Computed values

Q: What does r²SCAN give for S on O's site in bixbyite In2O3 (Ia-3) (neutral)?
A: The distance from S to In (the 4th nearest In) is 2.50 Å and the stretching force constant between S and In (the 4th nearest In) is 5.9 eV/Å².

Task: estimate the PBEsol result for substitutional sulfur on the phosphorus site (SP) in zinc blende InP (F-43m) (in the q = +1 charge state).
Answer: distance from S to In (the 4 nearest In) 2.65 Å and stretching force constant between S and In (the 4 nearest In) 2.7 eV/Å²